First-principles data

amorphous mixed oxide of indium, gallium and zinc in the atomic proportions 5:1:6, Zn atom (neighbours O at 1.90, 1.98 and 2.01 Å; nearest metal Zn at 2.72 Å; 1.9 Å from the defect) with the most spin in its sphere at an O vacancy with one H 4.0 Å away (charge 0; as H on metal; the missing O was bonded to 4 Zn; the metals nearest to the vacant site are Zn at 1.7 Å, Zn at 1.9 Å, Zn at 2.0 Å, In at 2.5 Å and Zn at 3.2 Å) by HSE06 on r2SCAN geometries (remark: a learned potential made the glass; it may ionize in a larger cell; this form is never the stable one in HSE06) → net s spin on the atom (in its PAW sphere) 0.060 electrons, net p spin on the atom (in its PAW sphere) 0.054 electrons, net d spin on the atom (in its PAW sphere) 0.003 electrons
a-In-Ga-O (cation ratio In:Ga = 1:1), In atom (neighbours O at 2.05, 2.05, 2.05 and 2.07 Å; nearest metal Ga at 3.16 Å; 4.93 Å from the defect) at an O vacancy with one H 3.1 Å away (charge 0; as H on metal; the missing O was bonded to 1 In and 2 Ga; the metals nearest to the vacant site are Ga at 1.9 Å, Ga at 2.2 Å, In at 2.2 Å, Ga at 2.6 Å and Ga at 3.5 Å) by DFT-r2SCAN (remark: a learned potential made the glass; it may ionize in a larger cell; this form is never the stable one in HSE06) → net s spin on the atom (in its PAW sphere) 0.003 electrons, net p spin on the atom (in its PAW sphere) 0.000 electrons, net d spin on the atom (in its PAW sphere) 0.000 electrons
InGaZnO4 (amorphous, quench rate = 3 K/ps), In atom (neighbours O at 2.08, 2.12, 2.13, 2.15, 2.22 and 2.25 Å; nearest metal Ga at 2.93 Å; 6.33 Å from the defect) at an O vacancy holding one H (charge 0; as H on metal; the missing O was bonded to 1 In and 2 Ga; nearest metals Ga at 1.8 Å, Ga at 2.2 Å, In at 2.4 Å, In at 3.2 Å and In at 3.7 Å) by HSE06 on r2SCAN geometries (remark: a learned potential made the glass; it may ionize in a larger cell; this form is never the stable one in HSE06) → net s spin on the atom (in its PAW sphere) 0.005 electrons, net p spin on the atom (in its PAW sphere) 0.001 electrons, net d spin on the atom (in its PAW sphere) 0.000 electrons
amorphous Ga-Zn oxide (Ga:Zn = 1:2), H atom (neighbours Ga at 1.62 Å (which has 3 O), Zn at 1.82 Å (3 O); nearest O at 2.81 and 2.84 Å) at an O vacancy holding one H (charge 0; as H on metal; the missing O was bonded to 1 Ga and 3 Zn; nearest metals Ga at 1.7 Å, Zn at 2.0 Å, Zn at 2.8 Å, Zn at 3.1 Å and Ga at 3.5 Å) by LAK on r2SCAN geometries (remark: a learned potential made the glass; the structure isn't a minimum in HSE06; it may ionize in a larger cell; this form is never the stable one in HSE06) → net s spin on the atom (in its PAW sphere) 0.001 electrons
a-In-Ga-O (cation ratio In:Ga = 1:5), O atom (neighbours Ga at 1.89 Å (which has 3 O), Ga at 1.90 Å (4 O), Ga at 1.92 Å (4 O); 2.17 Å from the defect) at an O vacancy holding one H (charge 0; as H on metal; the missing O was bonded to 1 In and 2 Ga; nearest metals Ga at 1.7 Å, In at 1.9 Å, Ga at 2.3 Å, Ga at 3.3 Å and In at 3.4 Å) by LAK on r2SCAN geometries (remark: a learned potential made the glass; this form is never the stable one in HSE06) → net s spin on the atom (in its PAW sphere) 0.009 electrons, net p spin on the atom (in its PAW sphere) 0.050 electrons
amorphous In-Ga-Zn oxide (In:Ga:Zn = 1:1:2), In atom (neighbours O at 2.09, 2.12, 2.14, 2.16 and 2.37 Å; nearest metal Ga at 3.08 Å; 4.77 Å from the defect) at an O vacancy with one H 4.7 Å away (charge 0; as H on metal; the missing O was bonded to 1 In and 2 Zn; the metals nearest to the vacant site are In at 1.6 Å, Zn at 2.2 Å, Zn at 2.4 Å, Zn at 3.1 Å and Ga at 3.4 Å) by DFT-r2SCAN (remark: a learned potential made the glass; it may ionize in a larger cell; this form is never the stable one in HSE06) → net s spin on the atom (in its PAW sphere) 0.010 electrons, net p spin on the atom (in its PAW sphere) 0.004 electrons, net d spin on the atom (in its PAW sphere) 0.001 electrons
a-In-Zn-O (cation ratio In:Zn = 2:1), In atom (neighbours O at 2.06, 2.06, 2.19 and 2.20 Å; nearest metal Zn at 2.73 Å; 1.78 Å from the defect) with the most spin in its sphere at an O vacancy with one H 2.6 Å away (charge 0; as H on metal; the missing O was bonded to 3 In and 1 Zn; the metals nearest to the vacant site are In at 1.8 Å, Zn at 1.9 Å, In at 2.2 Å, In at 2.7 Å and In at 3.4 Å) by LAK on r2SCAN geometries (remark: a learned potential made the glass; the structure isn't a minimum in HSE06; it may ionize in a larger cell; this form is never the stable one in HSE06) → net s spin on the atom (in its PAW sphere) 0.063 electrons, net p spin on the atom (in its PAW sphere) 0.094 electrons, net d spin on the atom (in its PAW sphere) 0.011 electrons
amorphous mixed oxide of indium, gallium and zinc in the atomic proportions 4:1:1, O atom (neighbours Zn at 1.83 Å (which has 3 O), In at 2.19 Å (6 O), In at 2.25 Å (5 O); 2.84 Å from the defect) at an O vacancy (charge +1; the missing O was bonded to 2 In, 1 Ga and 1 Zn; nearest metals Zn at 1.9 Å, Ga at 2.0 Å, In at 2.5 Å, In at 2.7 Å and Ga at 3.2 Å) by LAK on r2SCAN geometries (remark: a learned potential made the glass; the structure isn't a minimum in HSE06; this form is never the stable one in HSE06) → net s spin on the atom (in its PAW sphere) 0.003 electrons, net p spin on the atom (in its PAW sphere) 0.059 electrons